Simulation summary

Compound & Symmetry & Case & Functional & Result \\
\hline
Rh$_3$IrGe$_4$ (rhodium iridium germanide) & Pm, monoclinic & - & r2SCAN & DOS near E$_F$ (about ±0.4 eV) 0.450 states/eV per atom \\
Y4GaAsS2 & P2/m & P substituting for S (site 2 of 2), 1 in 8 & HSE06 & DOS near E$_F$ (about ±0.4 eV) 0.252 states/eV per atom \\
rock salt AmP & - & neutral Am vacancy (V$_\text{Am}$), supercell of 32 atoms & PBEsol & DOS near E$_F$ (about ±0.4 eV) 2.108 states/eV per atom; spin polarisation near the Fermi level 89.85 %; M$_{tot}$ per cell 87.21 μB; maximum atom-resolved spin moment 5.676 μB \\
TiNbMo$_2$N$_4$ (titanium niobium molybdenum nitride) & P-6m2, hexagonal & - & HSE03 & DOS near E$_F$ (about ±0.4 eV) 0.318 states/eV per atom \\